Calculated properties

Task: estimate the GGA-PBEsol result for polar orthorhombic (Pca21) HfO2 with Zr on 75% of the cation sites, with the dopants filling adjacent cation planes in turn, normal to the polar phase's b axis (stress-free, Zr24Hf8O64 cell, uniform polarization reversal through the tetragonal structure) (remark: the same calculation in r2SCAN+rVV10 missed its lab check; real films switch at far lower fields).
Answer: intrinsic E_c from the steepest slope of the path (forward) 12.5 MV/cm and intrinsic E_c from the steepest slope of the path (backward) 12.5 MV/cm

Q: What does r²SCAN give for polar orthorhombic (Pca21) ZrO2 with Gd on 3.12% of the cation sites, Sc on 3.12% of the cation sites and compensating vacancies on 1.56% of the O sites (stress-free, one quasi-random Zr30GdScO63 cell, uniform polarization reversal with oxygen crossing the cation planes, through Pbcm) (remark: the same calculation in r2SCAN+rVV10 missed its lab check; real films switch at far lower fields)?
A: The intrinsic E_c from the steepest slope of the path (forward) is 15.5 MV/cm and the intrinsic E_c from the steepest slope of the path (backward) is 14.9 MV/cm.